{"formula": "(101)-oriented IrCo4 surface", "sg": "I4/mmm", "case": "7.6 Å film", "xc": "DFT (PBEsol)", "near-Fermi-level density of states (DOS, window half-width ≈ 0.2 eV) [states/eV per atom]": 1.349, "spin polarization ratio near the Fermi energy [%]": -45.91, "maximum spin magnetic moment on a single atom [μ_B]": 1.885}
{"formula": "Cd2OTe", "sg": "I-42d", "case": "neutral Cd vacancy, 32-atom cell, from the pure elements", "xc": "r2SCAN-L", "remark": "doubtful: it includes the strain energy of another functional's geometry", "E_form [eV]": 2.14}
{"formula": "Pt8In", "sg": "I4/mmm", "xc": "MACE-MPA-0 (machine-learned potential)", "heat of formation [eV/atom]": -0.15}
{"formula": "Ba2MgS2I2", "sg": "I4/mmm", "xc": "MACE-MPA-0 (machine-learned potential)", "heat of formation [eV/atom]": -1.85}
{"formula": "Sc6Rh5Ge", "sg": "Immm", "case": "neutral rhodium vacancy (VRh) (site 1 of 3), 24-atom cell", "xc": "HSEsol", "near-Fermi-level density of states (DOS, window half-width ≈ 0.4 eV) [states/eV per atom]": 0.378}
{"formula": "Ti3Ga", "case": "thin film exposing the (111) face, about 9 Å thick, with Al for the outermost Ga", "xc": "vdW-DF-cx", "near-Fermi-level density of states (DOS, window half-width ≈ 0.2 eV) [states/eV per atom]": 1.132, "spin polarization ratio near the Fermi energy [%]": 11.85, "maximum spin magnetic moment on a single atom [μ_B]": 0.687}
{"formula": "(100)-oriented ordered In0.8Al0.2P0.8Sb0.2 surface", "sg": "I-4m2", "case": "8.4 Å film", "xc": "MS0", "E_vac − E_CBM [eV]": 3.89}
{"formula": "ordered Cd0.8Zn0.2Se", "sg": "R3m", "xc": "DFT (PBEsol)", "volume [Å³ per atom]": 26.9}
{"formula": "Hf5Zr7Fe2Ni2", "sg": "C2", "xc": "DFT (PBEsol)", "volume [Å³ per atom]": 18.5}
{"formula": "Y4S3O4", "sg": "Amm2", "case": "neutral yttrium vacancy (VY) (site 1 of 3), 33-atom cell", "xc": "DFT (PBEsol)", "remark": "doubtful", "total spin moment per cell [μ_B]": 0.330, "maximum spin magnetic moment on a single atom [μ_B]": 0.046}
{"formula": "(100)-oriented alpha-La2WO6 surface", "case": "11.0 Å film", "xc": "TASK", "ionization potential [eV]": 7.13}
{"formula": "Mg2PdGa8", "sg": "P4/mmm", "xc": "r2SCAN meta-GGA", "near-Fermi-level density of states (DOS, window half-width ≈ 0.4 eV) [states/eV per atom]": 0.333}
{"formula": "InSiTeS2", "case": "free-standing 2D crystal", "xc": "DFT (PBEsol)", "E_vac − E_CBM [eV]": 4.28}
{"formula": "UBi2", "sg": "P4/nmm", "xc": "HSE06 hybrid DFT", "remark": "not the ground state", "magnetic moment per atom [μB per atom]": 0.70}
{"formula": "(010)-oriented SrCa5O6 surface", "sg": "C2/m", "case": "15.4 Å film", "xc": "MACE-MPA-0 (machine-learned potential)", "γ_surf [J/m^2]": 1.50}
{"formula": "AuGaTe2", "sg": "P1", "xc": "rVV10", "cell parameter a [angstrom]": 4.442, "b lattice parameter [angstrom]": 7.463, "unit-cell parameter c [angstrom]": 8.366}
{"formula": "Ca2SnS3O", "sg": "Pmc21", "xc": "MACE-MPA-0 (machine-learned potential)", "volume [Å³ per atom]": 21.2}
{"formula": "(010)-oriented Ir2NiCu2Al5 surface", "sg": "Amm2", "case": "4.2 Å film", "xc": "DFT (PBEsol)", "work function [eV]": 4.85}
{"formula": "(010)-oriented MgSnPAs surface", "sg": "Cc", "case": "8.5 Å film", "xc": "SevenNet-0+D3(BJ) (machine-learned potential)", "γ_surf [J/m^2]": 0.74}
{"formula": "(10-11)-oriented Ta2NbIn2Se6 surface", "sg": "R32", "case": "5.1 Å film", "xc": "HSE06 hybrid DFT", "calculated band gap [eV]": 0.00}
{"formula": "Ta2CSe2", "sg": "C2/m", "xc": "DFT-LDA", "near-Fermi-level density of states (DOS, window half-width ≈ 0.4 eV) [states/eV per atom]": 0.225}
{"formula": "Hf3MnN", "sg": "Cmcm", "case": "neutral manganese vacancy (VMn), 30-atom cell", "xc": "HSE06 hybrid DFT", "near-Fermi-level density of states (DOS, window half-width ≈ 0.4 eV) [states/eV per atom]": 0.506}
{"formula": "KTe3O6F", "sg": "R-3", "case": "neutral fluorine vacancy (VF), 44-atom cell, from the pure elements", "xc": "BEEF-vdW", "remark": "doubtful: it includes the strain energy of another functional's geometry", "E_form [eV]": 4.40}
{"formula": "Cr3Si-type Ti3Pt", "case": "nickel replacing platinum (NiPt), 1 in 8", "xc": "r2SCAN+rVV10", "near-Fermi-level density of states (DOS, window half-width ≈ 0.4 eV) [states/eV per atom]": 1.158}
{"formula": "LiAgSO4", "sg": "I-4", "case": "(100) surface, 12.7 Å film", "xc": "WC", "E_vac − E_CBM [eV]": 3.75}
{"formula": "Ba2CaMnO6", "sg": "Fm-3m", "case": "ruthenium replacing manganese (RuMn), 1 in 4", "xc": "OFR2", "near-Fermi-level density of states (DOS, window half-width ≈ 0.4 eV) [states/eV per atom]": 0.650, "spin polarization ratio near the Fermi energy [%]": 50.24, "total spin moment per cell [μ_B]": 5.025, "maximum spin magnetic moment on a single atom [μ_B]": 1.635}
{"formula": "Co2PdSi2", "sg": "P4/mbm", "case": "germanium replacing silicon (GeSi), 1 in 12", "xc": "r2SCAN meta-GGA", "near-Fermi-level density of states (DOS, window half-width ≈ 0.4 eV) [states/eV per atom]": 0.517}
{"formula": "HfSnTe4", "sg": "P3m1", "case": "iodine replacing tellurium (ITe) (site 3 of 4), 1 in 16", "xc": "HSE06+D3(BJ)", "near-Fermi-level density of states (DOS, window half-width ≈ 0.4 eV) [states/eV per atom]": 0.237}
{"formula": "Zn2SiO4", "sg": "I-42d", "case": "calcium replacing zinc (CaZn), 1 in 8", "xc": "DFT (PBEsol)", "ΔE_sub [eV]": -3.21}
{"formula": "(11-20)-oriented KBiSeTe surface", "sg": "R3m", "case": "8.7 Å film", "xc": "HSE06 hybrid DFT", "mean nearest-neighbour (NN) spacing [angstrom]": 2.887, "vertical distance between the film's topmost and bottommost nuclei [angstrom]": 7.147, "shortest interatomic distance [angstrom]": 2.667}
{"formula": "(100)-oriented AuAg2Sn surface", "sg": "I-4m2", "case": "8.6 Å film", "xc": "DFT-LDA", "near-Fermi-level density of states (DOS, window half-width ≈ 0.2 eV) [states/eV per atom]": 0.349}
{"formula": "W", "xc": "DFT (PBEsol)", "cell parameter a [angstrom]": 3.155, "expt.": "a = 3.16 Å (bcc, pyrolytic deposit)"}